Calculated properties

At the HISS level, the molecular O$_2$ interstitial defect in amorphous InZnO (In/Zn = 5/1) (at a site beside a void where it rests at charge 0 as a triplet O2 molecule, with O bonded to In at 2.64 Å, and O bonded to In at 2.47 Å, Fermi level at the conduction band minimum, against O2 gas) (remark: a learned potential made the glass; not checked against measurements, and a related check on crystals missed; without dispersion; one site in one model; includes a lasting rearrangement of the glass) shows a ΔE$_f$ (charge -2) of -0.49 eV.